Calculations on Sc2Ni4ZnGa3 (P-4m2) with DFT-r2SCAN yield a Sc 3d orbital occupancy per atom of 1.8, a mean energy of the filled scandium 3d states measured from the Fermi level of -2.14 eV, a Ni 3d orbital occupancy per atom of 8.9, a mean energy of the filled nickel 3d states measured from the Fermi level of -2.02 eV, a Zn 3d orbital occupancy per atom of 9.9 and a mean energy of the filled zinc 3d states measured from the Fermi level of -7.56 eV.

Calculations on ZnPb2F6 (P42/ncm) with DFT-r2SCAN yield an average Bader volume per Pb atom of 20.4 Å^3, an average Bader volume per Zn atom of 8.3 Å^3 and an average Bader volume per F atom of 13.0 Å^3.

With DFT-r2SCAN, we obtain for AlHf4As (I422) a calculated band gap in the presence of spin-orbit coupling of 0.00 eV.

Calculations on La3IrNSe (P21/m) with r²SCAN+rVV10 yield a compression modulus of 49 GPa.

Calculations on C30H26N4S4 (P-1) with r²SCAN+rVV10 yield a heat of formation of 0.0 eV atom⁻¹.

With DFT-r2SCAN, we obtain for MnCa6N5 (P63/mcm) a rigidity modulus of 42.1 GPa, a Young's modulus of elasticity of 108 GPa, a Poisson's ratio (μ) of 0.28, a density of 2.98 g/cm³, a bulk modulus of 83.8 GPa and a Ranganathan–Ostoja-Starzewski anisotropy index of 0.37.

With r²SCAN+rVV10 shifted to the HSE06 gap, we obtain for LiRuCl6 (C2/m) a static index of refraction (electronic only) of 2.50, an electronic contribution to the dielectric constant of 6.26, a refractive index at 589 nm of 3.21, a zero-frequency electronic birefringence Δn(0) of 0.200, a birefringence at a wavelength of 589 nm of 0.633 and an absorption threshold for vertical transitions at α = 1 μm⁻¹ of 1.62 eV.

Calculations on Ca2MnAl2Si3O12(OH) (P21/m) with r²SCAN+U yield a Mn-site V_zz of 1.84 ×10²¹ V/m², a η of the EFG at Mn of 0.04, an unsigned quadrupole coupling constant (QCC) of Mn of 14.7 MHz, a highest nuclear quadrupole resonance frequency of manganese of 4.40 MHz, a H-site V_zz of 3.78 ×10²¹ V/m² and a η of the EFG at H of 0.03.

Calculations on CuLi3F7 (Cm) with r²SCAN shifted to the HSE06 gap yield a n_b(589 nm) of 1.56, an index of refraction at 589 nm for light polarized perpendicular to the ab-plane of 1.63 and a refractive index at 589 nm for light polarized along a of 2.00.

Calculations on hexagonal La(OH)3 (P63/m) with GW (G₀W₀@r²SCAN) yield a calculated E_g of 6.5 eV.

Calculations on InAuK2Cl6 (P1) with DFT-HSE06 yield a calculated E_g of 4.0 eV.

Calculations on Sc5As2S (Pnma) with DFT-r2SCAN yield a second-order elastic constant C44 of 70.5 GPa, a second-order elastic constant C55 of 40.3 GPa and a second-order elastic constant C66 of 65.0 GPa.